Simulation summary

Cs3Y3ZrSe8 in R-3m | r2SCAN with spin–orbit coupling | VB spin splitting: 0.00 meV | k-linear spin-splitting coefficient of the valence band: 0.00 eV Å | conduction-band spin splitting: 0.00 meV | conduction-band spin-splitting constant α: 0.00 eV Å
RuAsSe in #14 | r2SCAN with spin–orbit coupling | VB spin splitting: 0.00 meV | k-linear spin-splitting coefficient of the valence band: 0.00 eV Å | conduction-band spin splitting: 0.00 meV | conduction-band spin-splitting constant α: 0.00 eV Å
CsCaH2F in #123 | r2SCAN with spin–orbit coupling | VB spin splitting: 0.00 meV | k-linear spin-splitting coefficient of the valence band: 0.00 eV Å | conduction-band spin splitting: 0.00 meV | conduction-band spin-splitting constant α: 0.00 eV Å
FrRh5S8 (francium rhodium sulfide) in #12 | r2SCAN with spin–orbit coupling | VB spin splitting: 0.00 meV | k-linear spin-splitting coefficient of the valence band: 0.00 eV Å | conduction-band spin splitting: 0.00 meV | conduction-band spin-splitting constant α: 0.00 eV Å
SrZnO2 in P3121 | r2SCAN with spin–orbit coupling | VB spin splitting: 25 meV | k-linear spin-splitting coefficient of the valence band: 0.22 eV Å | conduction-band spin splitting: 0.00 meV
GaAl2(PO4)3 in #5 | r2SCAN with spin–orbit coupling | VB spin splitting: 2 meV | conduction-band spin splitting: 0.00 meV
Sb2O5 in Cmcm | r2SCAN with spin–orbit coupling | VB spin splitting: 0.00 meV | k-linear spin-splitting coefficient of the valence band: 0.00 eV Å | conduction-band spin splitting: 0.00 meV | conduction-band spin-splitting constant α: 0.00 eV Å
C20H16Cl6N4O4 in #2 | r2SCAN with spin–orbit coupling | VB spin splitting: 0.00 meV | k-linear spin-splitting coefficient of the valence band: 0.00 eV Å | conduction-band spin splitting: 0.00 meV | conduction-band spin-splitting constant α: 0.00 eV Å
C10H5F3N4S in P-1 | r2SCAN with spin–orbit coupling | VB spin splitting: 0.00 meV | k-linear spin-splitting coefficient of the valence band: 0.00 eV Å | conduction-band spin splitting: 0.00 meV | conduction-band spin-splitting constant α: 0.00 eV Å
In2S5 (indium sulfide) in #15 | r2SCAN with spin–orbit coupling | VB spin splitting: 0.00 meV | k-linear spin-splitting coefficient of the valence band: 0.00 eV Å | conduction-band spin splitting: 0.00 meV | conduction-band spin-splitting constant α: 0.00 eV Å
(NH4)2NaRh(NO2)6 in #202 | r2SCAN with spin–orbit coupling | VB spin splitting: 0.00 meV | k-linear spin-splitting coefficient of the valence band: 0.00 eV Å | conduction-band spin splitting: 0.00 meV | conduction-band spin-splitting constant α: 0.00 eV Å
C12H22ClNO4 in P21 | r2SCAN with spin–orbit coupling | VB spin splitting: 0.00 meV | conduction-band spin splitting: 0.00 meV
K2Se2O5 in P1 | r2SCAN with spin–orbit coupling | VB spin splitting: 0.00 meV | conduction-band spin splitting: 9 meV | conduction-band spin-splitting constant α: 0.05 eV Å
NaTlAg2Te2 (sodium thallium silver telluride) in #164 | r2SCAN with spin–orbit coupling | VB spin splitting: 0.00 meV | k-linear spin-splitting coefficient of the valence band: 0.00 eV Å | conduction-band spin splitting: 0.00 meV | conduction-band spin-splitting constant α: 0.00 eV Å
SrBeAsF in #129 | r2SCAN with spin–orbit coupling | VB spin splitting: 0.00 meV | k-linear spin-splitting coefficient of the valence band: 0.00 eV Å | conduction-band spin splitting: 0.00 meV | conduction-band spin-splitting constant α: 0.00 eV Å
SrCuAlTe3 (strontium copper aluminum telluride) in #11 | r2SCAN with spin–orbit coupling | VB spin splitting: 0.00 meV | k-linear spin-splitting coefficient of the valence band: 0.00 eV Å | conduction-band spin splitting: 0.00 meV | conduction-band spin-splitting constant α: 0.00 eV Å
Y2ScIn3Se6 (yttrium scandium indium selenide) in #12 | r2SCAN with spin–orbit coupling | VB spin splitting: 0.00 meV | k-linear spin-splitting coefficient of the valence band: 0.00 eV Å | conduction-band spin splitting: 0.00 meV | conduction-band spin-splitting constant α: 0.00 eV Å
TlCaO2Br in #11 | r2SCAN with spin–orbit coupling | VB spin splitting: 0.00 meV | k-linear spin-splitting coefficient of the valence band: 0.00 eV Å | conduction-band spin splitting: 0.00 meV | conduction-band spin-splitting constant α: 0.00 eV Å
BaAg2SnTeS3 in #1 | r2SCAN with spin–orbit coupling | VB spin splitting: 0.00 meV | k-linear spin-splitting coefficient of the valence band: 0.09 eV Å | conduction-band spin splitting: 6 meV | conduction-band spin-splitting constant α: 0.23 eV Å
Ag3InHfTe4 (silver indium hafnium telluride) in #215 | r2SCAN with spin–orbit coupling | VB spin splitting: 5 meV | conduction-band spin splitting: 45 meV | conduction-band spin-splitting constant α: 0.58 eV Å
MgSn3Br2Cl6 in #12 | r2SCAN with spin–orbit coupling | VB spin splitting: 0.00 meV | k-linear spin-splitting coefficient of the valence band: 0.00 eV Å | conduction-band spin splitting: 0.00 meV | conduction-band spin-splitting constant α: 0.00 eV Å
Ca4PbS5 in C2/m | r2SCAN with spin–orbit coupling | VB spin splitting: 0.00 meV | k-linear spin-splitting coefficient of the valence band: 0.00 eV Å | conduction-band spin splitting: 0.00 meV | conduction-band spin-splitting constant α: 0.00 eV Å
CsRbCdCl4 in I4mm | r2SCAN with spin–orbit coupling | VB spin splitting: 0.00 meV | conduction-band spin splitting: 0.00 meV
CsAl(NH2)4 in #85 | r2SCAN with spin–orbit coupling | VB spin splitting: 0.00 meV | k-linear spin-splitting coefficient of the valence band: 0.00 eV Å | conduction-band spin splitting: 0.00 meV | conduction-band spin-splitting constant α: 0.00 eV Å
BaMgSe2 (barium magnesium selenide) in #63 | r2SCAN with spin–orbit coupling | VB spin splitting: 0.00 meV | k-linear spin-splitting coefficient of the valence band: 0.00 eV Å | conduction-band spin splitting: 0.00 meV | conduction-band spin-splitting constant α: 0.00 eV Å
C6H12ClNO3 in P21 | r2SCAN with spin–orbit coupling | VB spin splitting: 0.00 meV | conduction-band spin splitting: 0.00 meV
BaPdO2 (barium palladium oxide) in #63 | r2SCAN with spin–orbit coupling | VB spin splitting: 0.00 meV | k-linear spin-splitting coefficient of the valence band: 0.00 eV Å | conduction-band spin splitting: 0.00 meV | conduction-band spin-splitting constant α: 0.00 eV Å
NaY(SO4)2 in #11 | r2SCAN with spin–orbit coupling | VB spin splitting: 0.00 meV | k-linear spin-splitting coefficient of the valence band: 0.00 eV Å | conduction-band spin splitting: 0.00 meV | conduction-band spin-splitting constant α: 0.00 eV Å
C4H8N10O2 in #2 | r2SCAN with spin–orbit coupling | VB spin splitting: 0.00 meV | k-linear spin-splitting coefficient of the valence band: 0.00 eV Å | conduction-band spin splitting: 0.00 meV | conduction-band spin-splitting constant α: 0.00 eV Å
TlAlMo2O8 (thallium aluminum molybdenum oxide) in #164 | r2SCAN with spin–orbit coupling | VB spin splitting: 0.00 meV | k-linear spin-splitting coefficient of the valence band: 0.00 eV Å | conduction-band spin splitting: 0.00 meV | conduction-band spin-splitting constant α: 0.00 eV Å
SrV2O6 in C222 | r2SCAN with spin–orbit coupling | VB spin splitting: 0.00 meV | conduction-band spin splitting: 0.00 meV
Cs3NbSe4 in Pnma | r2SCAN with spin–orbit coupling | VB spin splitting: 0.00 meV | k-linear spin-splitting coefficient of the valence band: 0.00 eV Å | conduction-band spin splitting: 0.00 meV | conduction-band spin-splitting constant α: 0.00 eV Å